At the r²SCAN+rVV10 level, P4/nmm lanthanum oxychloride (001) on top of P63mc molybdenum mononitride (10-10) (remark: an idealized interface; this method failed its lab check) shows an inverse interface capacitance 1/Ci (ions relaxed) of -0.5 m²/F and an EOT increase with ions allowed to relax of -0.2 Å.

According to r²SCAN+rVV10, Pnma strontium zirconate (010) on top of I41/amd dimolybdenum nitride (001) (remark: it rests on a soft mode; an idealized interface; this method failed its lab check) has an inverse interface capacitance 1/Ci (ions relaxed) of -0.4 m²/F and an EOT increase with ions allowed to relax of -0.1 Å.

At the r²SCAN+rVV10 level, P-1 HZO (101) on top of Pm-3m nickel monoaluminide (110) (remark: an idealized interface; this method failed its lab check) shows an inverse interface capacitance 1/Ci (ions relaxed) of 0.6 m²/F and an EOT increase with ions allowed to relax of 0.2 Å.

According to r²SCAN+rVV10, R-3m YOF(0001) on Fm-3m Ni(111) (remark: an idealized interface; this method failed its lab check) has an inverse interface capacitance 1/Ci (ions relaxed) of -0.2 m²/F and an EOT increase with ions allowed to relax of -0.1 Å.

According to r²SCAN+rVV10, Pnma SrHfO3(001) on Pm-3m NiAl(110) (remark: an idealized interface; this method failed its lab check) has an inverse interface capacitance 1/Ci (ions relaxed) of 0.9 m²/F and an EOT increase with ions allowed to relax of 0.3 Å.

At the r²SCAN+rVV10 level, Fm-3m barium fluoride (111) on top of P63/mmc cobalt (0001) (remark: an idealized interface; this method failed its lab check) shows an inverse interface capacitance 1/Ci (ions relaxed) of -0.4 m²/F and an EOT increase with ions allowed to relax of -0.1 Å.

According to r²SCAN+rVV10, Pnma strontium zirconate (010) on top of Fm-3m silver (100) (remark: it rests on a soft mode; an idealized interface; this method failed its lab check) has an inverse interface capacitance 1/Ci (ions relaxed) of 0.1 m²/F and an EOT increase with ions allowed to relax of 0.0 Å.

At the r²SCAN+rVV10 level, Fm-3m calcium fluoride (110) on top of Fm-3m iridium (110) (remark: an idealized interface; this method failed its lab check) shows an inverse interface capacitance 1/Ci (ions relaxed) of 0.1 m²/F and an EOT increase with ions allowed to relax of 0.0 Å.

According to r²SCAN+rVV10, C2/m alumina (100) on top of Pm-3m nickel monoaluminide (110) (remark: an idealized interface; this method failed its lab check) has an inverse interface capacitance 1/Ci (ions relaxed) of -0.3 m²/F and an EOT increase with ions allowed to relax of -0.1 Å.

According to r²SCAN+rVV10, P63/mmc boron nitride (0001) on top of Fm-3m palladium (111) (remark: an idealized interface; this method failed its lab check) has an inverse interface capacitance 1/Ci (ions relaxed) of -2.8 m²/F and an EOT increase with ions allowed to relax of -1.0 Å.

According to r²SCAN+rVV10, P4/nmm lanthanum oxyfluoride (100) on top of Pm-3m nickel monoaluminide (110) (remark: an idealized interface; this method failed its lab check) has an inverse interface capacitance 1/Ci (ions relaxed) of 1.1 m²/F and an EOT increase with ions allowed to relax of 0.4 Å.

At the r²SCAN+rVV10 level, P63mc BeO(11-20) on Im-3m Mo(100) (remark: an idealized interface; this method failed its lab check) shows an inverse interface capacitance 1/Ci (ions relaxed) of -0.8 m²/F and an EOT increase with ions allowed to relax of -0.3 Å.

According to r²SCAN+rVV10, R-3c aluminum fluoride (10-14) on top of Pm-3m FeCo (110) (remark: an idealized interface; this method failed its lab check) has an inverse interface capacitance 1/Ci (ions relaxed) of -4.9 m²/F and an EOT increase with ions allowed to relax of -1.7 Å.

According to r²SCAN+rVV10, Pnma lanthanum lutetium oxide (001) on top of Fm-3m nickel (110) (remark: an idealized interface; this method failed its lab check) has an inverse interface capacitance 1/Ci (ions relaxed) of 0.3 m²/F and an EOT increase with ions allowed to relax of 0.1 Å.

At the r²SCAN+rVV10 level, P63mc aluminum nitride (10-10) on top of Im-3m tungsten (100) (remark: an idealized interface; this method failed its lab check) shows an inverse interface capacitance 1/Ci (ions relaxed) of -1.3 m²/F and an EOT increase with ions allowed to relax of -0.5 Å.

At the r²SCAN+rVV10 level, Pnma yttrium orthoaluminate (001) on top of Fm-3m nickel disilicide (110) (remark: an idealized interface; this method failed its lab check) shows an inverse interface capacitance 1/Ci (ions relaxed) of -0.3 m²/F and an EOT increase with ions allowed to relax of -0.1 Å.

According to r²SCAN+rVV10, I41/amd hafnium silicate (110) on top of Fm-3m titanium nitride (100) (remark: an idealized interface; this method failed its lab check) has an inverse interface capacitance 1/Ci (ions relaxed) of 0.0 m²/F and an EOT increase with ions allowed to relax of 0.0 Å.

According to r²SCAN+rVV10, P-3m1 Ca(OH)2(0001) on Fm-3m Rh(111) (remark: an idealized interface; this method failed its lab check) has an inverse interface capacitance 1/Ci (ions relaxed) of -9.0 m²/F and an EOT increase with ions allowed to relax of -3.1 Å.

According to r²SCAN+rVV10, Pmc21 AlGaN2 (010) on top of Im-3m tantalum (100) (remark: an idealized interface; this method failed its lab check) has an inverse interface capacitance 1/Ci (ions relaxed) of -1.7 m²/F and an EOT increase with ions allowed to relax of -0.6 Å.

At the r²SCAN+rVV10 level, P4/nmm lanthanum oxyfluoride (100) on top of Pm-3m FeCo (110) (remark: an idealized interface; this method failed its lab check) shows an inverse interface capacitance 1/Ci (ions relaxed) of 0.2 m²/F and an EOT increase with ions allowed to relax of 0.1 Å.

At the r²SCAN+rVV10 level, Pmc21 AlGaN2(010) on Fm-3m HfN(100) (remark: an idealized interface; this method failed its lab check) shows an inverse interface capacitance 1/Ci (ions relaxed) of -0.7 m²/F and an EOT increase with ions allowed to relax of -0.3 Å.

At the r²SCAN+rVV10 level, P-3m1 calcium hydroxide (0001) on top of molybdenum disulfide monolayer (remark: an idealized interface; this method failed its lab check) shows an inverse interface capacitance 1/Ci (ions relaxed) of 9.7 m²/F and an EOT increase with ions allowed to relax of 3.3 Å.

According to r²SCAN+rVV10, Pnma strontium zirconate (010) on top of Im-3m iron (100) (remark: it rests on a soft mode; an idealized interface; this method failed its lab check) has an inverse interface capacitance 1/Ci (ions relaxed) of -1.1 m²/F and an EOT increase with ions allowed to relax of -0.4 Å.

At the r²SCAN+rVV10 level, P3221 SiO2(10-10) on Fm-3m Rh(111) (remark: an idealized interface; this method failed its lab check) shows an inverse interface capacitance 1/Ci (ions relaxed) of -1.8 m²/F and an EOT increase with ions allowed to relax of -0.6 Å.

According to r²SCAN+rVV10, P4/nmm LaOF(001) on Fm-3m TaN(100) (remark: an idealized interface; this method failed its lab check) has an inverse interface capacitance 1/Ci (ions relaxed) of 0.7 m²/F and an EOT increase with ions allowed to relax of 0.3 Å.

At the r²SCAN+rVV10 level, Ia-3 yttrium oxide (110) on top of Fm-3m platinum (110) (remark: an idealized interface; this method failed its lab check) shows an inverse interface capacitance 1/Ci (ions relaxed) of 0.3 m²/F and an EOT increase with ions allowed to relax of 0.1 Å.

According to r²SCAN+rVV10, Pnma lanthanum lutetium oxide (100) on top of P-6m2 tungsten carbide (10-10) (remark: an idealized interface; this method failed its lab check) has an inverse interface capacitance 1/Ci (ions relaxed) of 0.6 m²/F and an EOT increase with ions allowed to relax of 0.2 Å.

At the r²SCAN+rVV10 level, P63/m Si3N4(0001) on Fm-3m Pd(111) (remark: an idealized interface; this method failed its lab check) shows an inverse interface capacitance 1/Ci (ions relaxed) of -1.0 m²/F and an EOT increase with ions allowed to relax of -0.3 Å.

According to r²SCAN+rVV10, Fm-3m magnesium oxide (100) on top of Im-3m tungsten (100) (remark: an idealized interface; this method failed its lab check) has an inverse interface capacitance 1/Ci (ions relaxed) of -1.5 m²/F and an EOT increase with ions allowed to relax of -0.5 Å.

At the r²SCAN+rVV10 level, I-42m Zr3GeO8 (001) on top of Fm-3m titanium carbide (100) (remark: an idealized interface; this method failed its lab check) shows an inverse interface capacitance 1/Ci (ions relaxed) of 0.1 m²/F and an EOT increase with ions allowed to relax of 0.0 Å.

At the r²SCAN+rVV10 level, Pm-3m lanthanum aluminate (110) on top of Fm-3m zirconium nitride (100) (remark: carriers leaked into the film; an idealized interface; this method failed its lab check) shows an inverse interface capacitance 1/Ci (ions relaxed) of -0.1 m²/F and an EOT increase with ions allowed to relax of 0.0 Å.

According to r²SCAN+rVV10, Fd-3m magnesium aluminate (100) on top of P-6m2 tungsten carbide (10-10) (remark: an idealized interface; this method failed its lab check) has an inverse interface capacitance 1/Ci (ions relaxed) of 0.7 m²/F and an EOT increase with ions allowed to relax of 0.2 Å.